Calculated properties

The (001) surface of Hf3Au2N2 [Pmmn] was studied in r2SCAN (remark: on (001), next to Au), where its kinetic barrier to dissociative adsorption of H₂O gas with the r2SCAN meta-GGA equals 1.09 eV, its ΔE‡_diss(H₂O*, r²SCAN) equals 1.45 eV, its r2SCAN transition-state energy for H₂O dissociation equals 1.09 eV and its H₂O dissociated-state energy with the fragments next to each other (r2SCAN meta-GGA) equals 0.51 eV.